Calculated properties

Co2Pt5Cu in I4/mmm, neutral Co monovacancy by r2SCAN => change in total supercell magnetisation on introducing a vacancy -2.22 μ_B
Pb7SnTe8 in P-1, neutral Pb monovacancy by r²SCAN+rVV10 => change in total supercell magnetisation on introducing a vacancy 0.00 μ_B
Ba9Hg2Se9 in I4/mmm, neutral Se monovacancy by r²SCAN+rVV10 => change in total supercell magnetisation on introducing a vacancy 0.00 μ_B
TlAg2InS4 in I-4, neutral Ag monovacancy by r²SCAN+rVV10 => change in total supercell magnetisation on introducing a vacancy 0.00 μ_B